With r2SCAN, we obtain for BaSr<sub>2</sub>RhIn (P4/mmm) a hyperbolic window width of 0.00 eV and a ⟨ε<sub>2</sub>^inter⟩ (800–2500 nm) of 17.

With r2SCAN, we obtain for TiNb6V (Cmmm) a hyperbolic window width of 0.00 eV and a ⟨ε<sub>2</sub>^inter⟩ (800–2500 nm) of 53.

Calculations on Sc2ZrNbO (P4/mmm) with r2SCAN yield a hyperbolic window width of 0.00 eV and a ⟨ε<sub>2</sub>^inter⟩ (800–2500 nm) of 37.

With r2SCAN, we obtain for AuCd<sub>3</sub> (P6<sub>3</sub>cm) a hyperbolic window width of 0.00 eV and a ⟨ε<sub>2</sub>^inter⟩ (800–2500 nm) of 29.